First-principles data

The (11$\bar{2}$0) face of AlGa$_{2}$Ni$_{3}$ in P$\bar{3}$m1, no. 164 (8.1 Å film) was studied in DFT-r2SCAN, where its density of states within about 0.2 eV of the Fermi energy equals 0.494 states/eV per atom.